Calculated properties

Task: estimate the PBEsol result for an Ag₃Cu₂Al₃(112̄0) slab [R3m] (4.2 Å thick film).
Answer: E_surf 1.24 J m⁻²

Q: What does PBEsol give for the Ga_Mn⁰ defect in MnPd₃Ga₂ [P4/mmm] (24-atom supercell)?
A: The D(E) averaged from about 0.4 eV below to about 0.4 eV above E_F is 0.462 states/eV per atom, the spin polarisation near the Fermi level is -13.44 %, the net spin magnetic moment per cell is 12.63 Bohr magnetons and the maximum atom-resolved spin moment is 3.958 Bohr magnetons.

Task: estimate the LDA result for S substituting for N (site 1 of 6) in In5Al3N8 [Pm] (1 in 16) (remark: doubtful: it includes the strain energy of another functional's geometry).
Answer: energy of substitution 1.50 eV

Q: What does LDA give for the O_N defect in Hf₄BN₂ [Cmcm] (1/12 substitution)?
A: The D(E) averaged from about 0.4 eV below to about 0.4 eV above E_F is 0.387 states/eV per atom.

Task: estimate the TM result for a RhPd(0001) slab [P3̄m1] (8.9 Å thick film) (remark: doubtful: it includes the strain energy of another functional's geometry).
Answer: E_surf 1.69 J m⁻²

Task: estimate the PBEsol result for a HfTa₂Nb₂(0001) slab [R3̄m] (9.5 Å thick film).
Answer: E_surf 2.77 J m⁻²

Task: estimate the r2SCAN+SOC result for the V_Hf⁰ defect in Hf₂Ti₂Al₃ [Cmmm] (28-atom simulation cell, with respect to the elemental phases) (remark: doubtful: it includes the strain energy of another functional's geometry).
Answer: energy of formation 3.97 eV

Task: estimate the vdW-DF-C09 result for Al substituting for In (site 1 of 2) in In3Te4 [R-3m] (1 in 12) (remark: doubtful: it includes the strain energy of another functional's geometry).
Answer: energy of substitution -0.17 eV

Q: What does HSE06 give for Zr2PdAl3 [R-3m]?
A: The D(E) averaged from about 0.4 eV below to about 0.4 eV above E_F is 0.641 states/eV per atom.

Task: estimate the r²SCAN result for Pd4Zn2GaSn [P4/mmm].
Answer: cell length a 4.320 Å and cell parameter along the c axis 6.456 Å

Q: What does PBEsol+DMFT give for HfCoNiIn [F4̄3m]?
A: The largest lasting magnetic moment of any d shell in the paramagnetic regime is 0.630 Bohr magnetons, the maximum short-time (τ = 0) d-shell moment is 1.495 Bohr magnetons and the quasiparticle mass enhancement 1/Z is 1.881.

Task: estimate the HSE06 result for the Cu_Ge defect in orthorhombic GeS [Pnma] (1/16 substitution).
Answer: calculated max. energy gap near E_F 1.596 eV and calculated energy gap between occupied and unoccupied states 0.000 eV
Experiment gives undoped GeS (orthorhombic distorted rocksalt, Pnma) a band gap of 1.7 eV.

Task: estimate the rev-vdW-DF2 result for the Sb_S defect (site 1 of 3) in Pb₅SnS₃Se₃ [P3m1] (1/9 substitution).
Answer: calculated energy gap between occupied and unoccupied states 0.000 eV

Q: What does BLYP give for BaMgCuAs₂ [I4̄m2]?
A: The D(E) averaged from about 0.4 eV below to about 0.4 eV above E_F is 0.482 states/eV per atom.

Task: estimate the r²SCAN result for the (100) surface of Cr3Pd7 [C2/m] (13.5 Å film) (remark: not the ground state).
Answer: average nearest-neighbor distance 2.640 Å, separation of the film's two opposite outermost atomic planes 12.01 Å and shortest interatomic distance 2.594 Å

Q: What does HSE06 give for LaScNi₂Ga₂ [P3̄m1]?
A: The D(E) averaged from about 0.4 eV below to about 0.4 eV above E_F is 0.635 states/eV per atom.

Q: What does PBEsol give for a U₂SbN₂(101) slab [I4/mmm] (10.9 Å thick film)?
A: The D(E) averaged from about 0.2 eV below to about 0.2 eV above E_F is 1.673 states/eV per atom, the spin polarisation near the Fermi level is 98.50 % and the maximum atom-resolved spin moment is 1.245 Bohr magnetons.

Task: estimate the r2SCAN+rVV10 result for La₂FeSnO₆ [R3̄] (remark: not the ground state).
Answer: maximum atom-resolved spin moment 3.550 Bohr magnetons

Q: What does PBEsol give for BeZnTeS [Cm]?
A: The ρ_calc is 4.724 g/cc, the average nearest-neighbor distance is 2.263 Å, the cell length a is 12.83 Å, the b-axis lattice constant is 3.881 Å, the cell parameter along the c axis is 6.714 Å and the angle between the a and c axes of the conventional cell is 100.2 degrees.

Q: What does HISS+SOC give for Zr₂AuAl₂ [P4/mbm]?
A: The D(E) averaged from about 0.2 eV below to about 0.2 eV above E_F is 0.209 states/eV per atom.

Task: estimate the rMS-RPBEl result for the (110) surface of W2MoGe2Si4 [I4mm] (9.1 Å film) (remark: doubtful: it includes the strain energy of another functional's geometry).
Answer: E_surf 2.20 J m⁻²

Task: estimate the vdW-DF3-opt1 result for a RuPt(110) slab [P4/mmm] (7.6 Å thick film).
Answer: E_surf 2.82 J m⁻²

Task: estimate the SevenNet-0 (machine-learned potential) result for Ba₂SrSTeSe [Pm].
Answer: transverse wave speed c_T in a polycrystalline solid 2.008 km/s and Debye temperature from elastic constants 201.3 K

Q: What does optB88-vdW give for the Bi_Ti defect in Ca₄TiN₄ [P1̄] (1/4 substitution) (remark: doubtful: it includes the strain energy of another functional's geometry)?
A: The energy of substitution is 6.98 eV.